Task: estimate the evGW0@r2SCAN result for InAl3GaSb5 (Cm).
Answer: median optical transition energy 4.236 eV

Task: estimate the DFT-HSE06 result for CdTe3Zn2(010) surface (No. 44) (6.6 Å film).
Answer: calculated Eg^dir 2.454 eV

Task: estimate the DFT-PBEsol result for Ru2Co3NiAl6 (Pmmm).
Answer: density of states N(E) averaged over approximately EF ± 0.4 eV 0.474 states/eV per atom

Q: What does DFT-HSE06 give for a neutral Sn vacancy (next to 4 S and 2 Se) in VSn3S6Se2 (Cm) (24-atom cell, from the pure elements) (remark: doubtful: it includes the strain energy of another functional's geometry)?
A: The formation energy E_f is 3.97 eV.